Computed values

compound  case  method  remark  cell spin magnetic moment [μB]  largest local spin magnetic moment μ_spin [μB]
delafossite LaCuO₂  Be_Cu, 12.5% Be-doped  GGA-PBEsol  doubtful: the cell isn't fully relaxed  0.792  0.012